transition-state theory on HSE06-D3(BJ)//r²SCAN+rVV10 run on amorphous SiO2 with 4.1 OH per nm², reaction O-H* + Hf(NMe2)4 → O-Hf(NMe2)3* + HNMe2 (Hf(NMe2)4 = tetrakis(dimethylamido)hafnium) at a full inhibitor layer of acetic acid (bound by AcOH + OH* → C2H3O2* + H2O; 3.4 per nm²), less one molecule per cell,, 1.45 nm² cell, gas at 10 Pa (remark: not checked against measurements; from a constrained structure, not a true saddle; one patch of a glass that a learned potential made; the slab has a lower form; with estimated vibrations) finished: activation energy for reaction out of the adsorbed state from the Arrhenius equation at 250 °C = 0.08 eV, log10(k/s⁻¹) from the adsorbed state at 250 °C = 12.4, log10 of the reverse rate constant in s⁻¹ at 250 °C = -1.1, log10 of the reactive sticking probability at 250 °C = -2.4
transition-state theory on r²SCAN+rVV10 run on amorphous Al2O3 surface with an OH density of 7.2 nm⁻², reaction O-H* + MoO2Cl2 → O-MoO2Cl* + HCl at a full inhibitor layer of CF3COOH (bound by CF3COOH + OH* → C2O2F3* + H2O; 3.6 per nm²), at a gas pressure of 10 Pa, in a 1.11 nm² simulation cell (remark: not checked against measurements; an unconfirmed saddle; one patch of a glass that a learned potential made; the slab has a lower form; with estimated vibrations) finished: activation energy for reaction out of the adsorbed state from the Arrhenius equation at 400 °C = 1.47 eV, log10 A (s⁻¹), reaction from the adsorbed state, 400 °C = 13.2, log10(k/s⁻¹) from the adsorbed state at 400 °C = 2.2, log10 of the reactive sticking probability at 400 °C = -9.8